Calculated properties

We ran r²SCAN on CeIrSi2 (Cmcm) and found that its worst-axis ρ<sub>0λ</sub> is 44.5 ×10⁻¹⁶ Ω m².

When Na<sub>3</sub>Tl<sub>3</sub>VCl<sub>8</sub> (R-3m, #166) is calculated with r2SCAN+U+rVV10, the V spin moment magnitude (with SOC) is 2.53 Bohr magnetons and the spin contribution to the total magnetic moment with SOC is 3.00 μB per formula unit.